Computed values

At the PBE level, a neutral nitrogen vacancy defect (site 3 of 3) in monoclinic Lu3In2N5 [C2/m] (30-atom cell, from the pure elements) (remark: doubtful: it includes the strain energy of another functional's geometry) shows a formation energy of 2.7 eV.
At the PET-OMat-S (machine-learned potential) level, a neutral native indium interstitial in monoclinic ScCu3In2O6 [C2/m] (36-atom cell, from the pure elements) shows a formation energy of 2.3 eV.
At the PBE+D3(BJ) level, neutral copper at an interstitial site in rock-salt rubidium hydride [Fm-3m] (32-atom cell, H-rich) (remark: doubtful: it includes the strain energy of another functional's geometry) shows a formation energy of 2.3 eV.
According to PBE, a neutral chromium vacancy defect in trigonal HfNbCrN3 [P3m1] (24-atom cell, from the pure elements) has a formation energy of -0.3 eV.
According to PBEsol, neutral antisite nitrogen on the indium sublattice in tetragonal ScInN2 [P4/mmm] (32-atom cell, from the pure elements) has a formation energy of 4.1 eV.
According to PBEsol, neutral antisite molybdenum on the aluminum sublattice in MoAlB MAB phase (30-atom cell, from the pure elements) has a formation energy of 1.8 eV.
At the PBEsol level, a neutral Pt vacancy (site 3 of 3) in PtNiSi2 [Pm] (24-atom cell, from the pure elements) shows a formation energy of 2.1 eV.
According to MACE-MPA-0 (machine-learned potential), a neutral W vacancy (site 2 of 4) in WSSe [Pm] (24-atom cell, from the pure elements) (remark: doubtful: it includes the strain energy of another functional's geometry) has a formation energy of 3.8 eV.
At the r2SCAN level, neutral hydrogen at an interstitial site in rhombohedral Cd2TiSnO6 [R3] (40-atom cell, from the pure elements) shows a formation energy of 1.2 eV.
According to r2SCAN, neutral antisite germanium on the silicon sublattice in tetragonal Hf2GeSiTe2 [P-4m2] (24-atom cell, from the pure elements) (remark: doubtful: it relaxed to a cell whose proportions differ from the given one's by over 8%) has a formation energy of 0.1 eV.
According to SevenNet-l3i5 (machine-learned potential), a neutral Mg-on-Na antisite in NaMgBO3 [C2/c] (36-atom cell, from the pure elements) has a formation energy of 0.6 eV.
According to MACE-MPA-0+D3(BJ) (machine-learned potential), neutral oxygen at an interstitial site in sphalerite zinc monoselenide (32-atom cell, Se-rich) has a formation energy of -0.1 eV.